1. monoclinic AgBi$_{5}$Nb$_{4}$O$_{18}$ (space group Cm, monoclinic): r2SCAN meta-GGA electron mass (at 21° from [10−1]) 0.82 m_e, electron mass (at 21° from [101]) 1.5 m_e
2. monoclinic Na$_{2}$MgHf$_{2}$S$_{6}$ (space group C2/m, monoclinic): r2SCAN meta-GGA electron mass (along b) 0.40 m_e, electron mass (at 14° from [101]) 0.80 m_e, electron mass (at 8° from [10−1]) 2.6 m_e
3. Na2MgMn2O6 (space group R-3): r²SCAN+U electron mass (in the ab plane) 2.1 m_e
4. BaAcNpN4 (space group I4mm): r2SCAN meta-GGA electron mass (in the ab plane) 19 m_e
5. triclinic C$_{8}$H$_{18}$N$_{2}$O$_{4}$ (space group P$\bar{1}$, triclinic): r²SCAN+rVV10 electron mass (at 16° from [1−11]) 1.7 m_e, electron mass (at 13° from [111]) 2.9 m_e, electron mass (at 22° from a) 7.3 m_e
6. Rb3PbMg2Cl9 (space group P-3m1): r²SCAN+rVV10 electron mass (in the ab plane) 0.40 m_e, electron mass (along c) 0.67 m_e
7. orthorhombic silver vanadium trioxide (AgVO$_{3}$) (space group Cmcm, orthorhombic): r2SCAN meta-GGA electron mass (along a) 1.0 m_e, electron mass (along c) 1.3 m_e, electron mass (along b) 4.0 m_e
8. CsK2MnH6 (space group I4/mmm, No. 139): r2SCAN meta-GGA electron mass (in the ab plane) 1.1 m_e, electron mass (along c) 0.85 m_e
9. monoclinic Sr(N$_{3}$)Br (space group P2$_{1}$/m, monoclinic): r2SCAN meta-GGA electron mass (at 5° from a) 0.75 m_e, electron mass (along b) 1.3 m_e, electron mass (at 5° from the normal to the ab plane) 2.0 m_e
10. triclinic Mn$_{3}$Cr$_{2}$Ti(PO$_{4}$)$_{6}$ (space group P1, triclinic): r²SCAN+U electron mass (at 3° from [11−1]) 0.97 m_e, electron mass (at 4° from c) 3.0 m_e, electron mass (at 5° from [1−10]) 4.1 m_e
11. rhombohedral barium hexachloroplatinate(IV) (BaPtCl$_{6}$) (space group R$\bar{3}$m, rhombohedral): r²SCAN+rVV10 electron mass (in the ab plane) 0.89 m_e, electron mass (along c) 0.50 m_e
12. C14H8AgN3O3 (space group P-1): r²SCAN+rVV10 electron mass (at 14° from a) 0.51 m_e, electron mass (at 9° from [110]) 6.1 m_e
13. triclinic BaDyFe$_{4}$O$_{7}$ (space group P1, triclinic): r²SCAN+U electron mass (at 11° from [111]) 5.0 m_e, electron mass (at 11° from [01−1]) 8.7 m_e, electron mass (at 9° from [1−1−1]) 13 m_e
14. monoclinic Na$_{3}$Sr$_{2}$MoO$_{6}$ (space group C2/m, monoclinic): r²SCAN+U electron mass (along [101]) 3.2 m_e, electron mass (along b) 8.2 m_e, electron mass (at 2° from [10−1]) 13 m_e
15. monoclinic Li$_{2}$MnTi$_{2}$S$_{6}$ (space group C2/m, monoclinic): r2SCAN meta-GGA electron mass (along a) 0.66 m_e, electron mass (along b) 0.79 m_e, electron mass (normal to the ab plane) 1.6 m_e
16. monoclinic BaY$_{2}$Mo$_{4}$O$_{16}$ (space group C2/c, monoclinic): r2SCAN meta-GGA electron mass (at 29° from a) 11 m_e, electron mass (along b) 18 m_e, electron mass (at 16° from [101]) 19 m_e
17. trigonal RbNaZn$_{2}$P$_{2}$ (space group P$\bar{3}$m1, trigonal): r2SCAN meta-GGA electron mass (in the ab plane) 0.35 m_e, electron mass (along c) 0.63 m_e
18. monoclinic scandium sesquitelluride (Sc$_{2}$Te$_{3}$) (space group C2/m, monoclinic): r²SCAN+rVV10 electron mass (at 4° from [101]) 0.33 m_e, electron mass (along b) 0.34 m_e, electron mass (at 4° from [10−1]) 0.55 m_e
19. rhombohedral ScWF$_{6}$ (space group R$\bar{3}$, rhombohedral): r²SCAN+U electron mass (in the ab plane) 15 m_e, electron mass (along c) 11 m_e
20. monoclinic Sn$_{2}$SiF$_{8}$ (space group C2/m, monoclinic): r²SCAN+rVV10 electron mass (along c) 0.62 m_e, electron mass (along b) 6.1 m_e, electron mass (normal to the bc plane) 7.2 m_e
21. FrK2Br3 (space group P-3m1): r²SCAN+rVV10 electron mass (in the ab plane) 0.38 m_e, electron mass (along c) 0.45 m_e
22. BaCr(AsO4)2 (space group C2/m): r²SCAN+U electron mass (along a) 1.6 m_e, electron mass (along b) 3.9 m_e
23. Ta4Rh5Sb5 (space group I-4): r2SCAN meta-GGA electron mass (in the ab plane) 1.2 m_e, electron mass (along c) 0.40 m_e
24. tetragonal CeThO$_{4}$ (space group P4/mmm, tetragonal): r2SCAN meta-GGA electron mass (in the ab plane) 5.9 m_e, electron mass (along c) 6.8 m_e